| crystal | space group | system | theory | remark | result |
|---|---|---|---|---|---|
| ordered Mg0.25Cd0.75Se | R3m | at the lattice parameters of MgCd3S4 | DD-RSH-CAM | - | computed direct band gap 2.662 eV |
| AcLaTl2S4 | P2/m | - | MACE-MPA-0 (machine-learned potential) | - | average volume per atom 30.9 A^3/atom |
| Pt3Au2 | P-3m1 | (11-20) in-plane biaxial strain of +1% | PET-OMAD-S (machine-learned potential) | - | total energy per atom referenced to zero strain 2.840 meV atom⁻¹; average in-plane stress (tensile positive) 2.970 GPa |
| MgCd2SeSTe | Cm | - | PBEsol | - | ΔH_f -0.71 eV per atom |
| MoIr2Zn | P4/mmm | - | HSE06 | - | elastic stiffness constant C13 194.8 GPa; elastic stiffness constant C33 343.9 GPa; elastic stiffness constant C44 172.7 GPa; VRH Poisson's ratio 0.267; longitudinal acoustic velocity (polycrystalline average) 5.377 km/s; transverse elastic wave velocity in the polycrystal 3.032 km/s |
| Cs2Li2ZrSe4 | C222 | - | PET-OMAD-S (machine-learned potential) | - | bulk modulus B 16 GPa |
| Sc4S | R-3m | external pressure of 2 GPa | LDA | - | average volume per atom 20.4 A^3/atom |
| CdZn2SeTe2 | I-4m2 | - | Stillinger-Weber (force field) | without LO-TO splitting | ω_max(Γ) 302 cm^-1 |